First-principles data

| Compound | Symmetry | Theory | Bulk modulus [GPa] |
|---|---|---|---|
| GaNY<sub>3</sub> | Pm-3m, no. 221 | r2SCAN | 95 |
| Ni<sub>3</sub>RhSi<sub>4</sub> | Pm, no. 6 | r2SCAN | 189 |
| MnTa<sub>2</sub>Te<sub>6</sub> | C2/m, no. 12 | r2SCAN+rVV10 | 38 |
| CdCuSm | P-62m, no. 189 | r2SCAN | 74 |
| GaInO<sub>7</sub>Zn<sub>4</sub> | P6<sub>3</sub>/mmc, no. 194 | r2SCAN | 164 |
| C<sub>3</sub>Hf<sub>2</sub>Nb | P-3m1, no. 164 | r2SCAN+rVV10 | 273 |
| InPt<sub>7</sub> | Fm-3m, no. 225 | r2SCAN | 244 |
| Zr5Co4Ni | P4/mmm | r2SCAN | 135 |